Q: What does r2SCAN give for the complex formed by substitutional Si on the Ge site and substitutional As on the Ge site in rutile germania (P4_2/mnm, #136)?
A: The charge-state transition level (1+/1-) referenced to the VBM is 2.57 eV.

Q: What does r2SCAN give for a (100) slab of CeNiGa6 (P4/mmm, #123) (top layer 4 Ga, then CeNiGa2)?
A: The electron work function is 4.70 eV.

Q: What does r2SCAN+rVV10 with HSE06 band edges give for substitutional Nb on the W site in ordered W0.5Mo0.5S2 (P-3m1, #164) (under the most favorable growth conditions for the defect)?
A: The defect formation energy E^f for a mid-gap Fermi level is -0.25 eV.

Task: estimate the r2SCAN result for a (101) slab of Co4Ni (I4/m, #87) (top layer Co, then Co and Ni).
Answer: electron work function 4.24 eV